DFT results

Crystal  Symmetry  System  Method  Remark  Summed spin population Σρ(Hf) [electrons]  Summed spin population Σρ(N) [electrons]  Summed spin population Σρ(Nb) [electrons]  Summed spin population Σρ(O) [electrons]
monoclinic HfO2  P21/c, monoclinic  Nb_Hf–N_i, spin-1/2 center with charge +1 and roughly C1 symmetry  r2SCAN on HSE06 geometries  this charge is never the stable one  0.02  0.54  -0.02  0.47